Crystal	Case	Theory	CBM effective mass [m_0]
cadmium fluoride	two-dimensional structure	DFT (r2SCAN)	0.54
cubic lithium bismuthide	-	DFT (PBE)	0.35